Simulation summary

[r²SCAN+rVV10] Ga₃OCl₅(201) surface (space group P1̄) (remark: perhaps lowered by a distortion): surface formation energy = 0.12 J/m^2
[r2SCAN meta-GGA] CaBeAlSiAs (space group P3m1): density ρ = 3.03 g/cm3, energy above the convex hull of competing phases = 94 meV atom⁻¹, E_coh = 3.92 eV/atom
[r²SCAN+rVV10] Cs₂BaIr(011) surface (space group Cmcm): surface formation energy = 0.21 J/m^2
[vdW-DF-cx] La₄Te₃I₂ (space group P3̄m1): formation energy from the elements = -1.55 eV/atom